First-principles data

When initially bare 4H-SiC(11-20) after adsorption of 11.2 H per nm² (1.07 nm² surface cell) is calculated with HSE06//r²SCAN+rVV10 (remark: r2SCAN+rVV10 missed its lab check on level shifts), the valence band maximum of the slab's upper half relative to vacuum is -5.66 eV and the lowest unoccupied eigenvalue of the upper half of the slab, aligned to the vacuum level is -2.64 eV. We ran HSE06//r²SCAN+rVV10 on pristine (2×2) adatom–rest-atom Si(111) slab after HBr adsorption at 5.9 per nm² (1.53 nm² surface cell) (remark: a rebuilt layer, which a real surface needn't reach; r2SCAN+rVV10 missed its lab check on level shifts) and found that its valence band maximum of the slab's upper half relative to vacuum is -5.87 eV and its lowest unoccupied eigenvalue of the upper half of the slab, aligned to the vacuum level is -4.19 eV. When tetragonal SrTiO3(001) (SrO termination), clean at the outset, carrying 2.5 adsorbed HCl per nm² (1.21 nm² surface cell) is calculated with r²SCAN+rVV10, the valence band maximum of the slab's upper half relative to vacuum is -6.92 eV and the lowest unoccupied eigenvalue of the upper half of the slab, aligned to the vacuum level is -4.32 eV. When initially bare anatase TiO2(001), after adsorbing 10.9 HF per nm² (1.28 nm² cell) is calculated with HSE06//r²SCAN+rVV10 (remark: a rebuilt layer, which a real surface needn't reach; the starting surface has a lower form), the valence band maximum of the slab's upper half relative to vacuum is -9.40 eV and the lowest unoccupied eigenvalue of the upper half of the slab, aligned to the vacuum level is -5.68 eV. When O adsorbed at 6.3 per nm² on Ge(100)-(2×1) with one H terminating each dimer atom (1.28 nm² surface cell) is calculated with HSE06//r²SCAN+rVV10 (remark: a rebuilt layer, which a real surface needn't reach; r2SCAN+rVV10 missed its lab check on level shifts), the valence band maximum of the slab's upper half relative to vacuum is -5.60 eV and the lowest unoccupied eigenvalue of the upper half of the slab, aligned to the vacuum level is -3.97 eV. We ran r²SCAN+rVV10 on hydroxylated α-Al2O3(1-102), with 4.1 terminal OH and 4.1 bridging OH per nm², after adsorbing 6.6 HCl per nm² (1.22 nm² surface cell) (remark: a rebuilt layer, which a real surface needn't reach; the starting surface has a lower form) and found that its valence band maximum of the slab's upper half relative to vacuum is -8.03 eV and its lowest unoccupied eigenvalue of the upper half of the slab, aligned to the vacuum level is -2.40 eV. We ran HSE06//r²SCAN+rVV10 on the clean rutile SnO2(110) surface after O → 2 F exchange at 0.8 O sites per nm² (1.29 nm² surface cell) (remark: sensitive to the slab's thickness) and found that its valence band maximum of the slab's upper half relative to vacuum is -8.91 eV and its lowest unoccupied eigenvalue of the upper half of the slab, aligned to the vacuum level is -6.50 eV. When α-quartz SiO2(10-10) with 7.6 vicinal silanols per nm², after replacing 5.3 OH per nm² by Cl (1.31 nm² surface cell) is calculated with r²SCAN+rVV10, the valence band maximum of the slab's upper half relative to vacuum is -8.18 eV and the lowest unoccupied eigenvalue of the upper half of the slab, aligned to the vacuum level is -1.41 eV.